r²SCAN+rVV10 predicts that LiHoSiO4 (space group Pnma, no. 62) (remark: 4f levels left out) has a computed least direct gap of 5.55 eV. r²SCANh gives Sr2ScNbO6 (space group Fm-3m, no. 225) a computed least direct gap of 4.13 eV, a density of 5.16 g/cm³ and an energy above competing phases of 20 meV/atom. HSE06 predicts that corundum-type cobalt(III) oxide has a computed least direct gap of 3.74 eV. HSE06 gives trigonal magnesium arsenide a computed least direct gap of 1.77 eV. As measured, Mg3As2 (cubic, Ia-3) has a band gap of 2.6 eV. HSE06 predicts that Cu4NbS4Cl (space group Ima2, no. 46) has a computed least direct gap of 1.69 eV. HSE06 gives Pb3Bi2Te6 (space group R-3m, no. 166) a computed least direct gap of 0.90 eV. HSE06 gives KMgP (space group P4/nmm) a computed least direct gap of 2.56 eV. r2SCAN gives LaAgOSe (space group P4/nmm, no. 129) a computed least direct gap of 1.67 eV. HSE06 gives Rb2Hg3Te4 (space group Ibam, no. 72) a computed least direct gap of 1.97 eV. PBE gives aluminum tantalate (space group P2/c, no. 13) a computed least direct gap of 3.90 eV. r²SCAN+U predicts that MnSn2O6 (space group P42/mnm, no. 136) has a computed least direct gap of 1.68 eV. HSE06 gives AlB2AsO6 (space group C2) a computed least direct gap of 6.47 eV.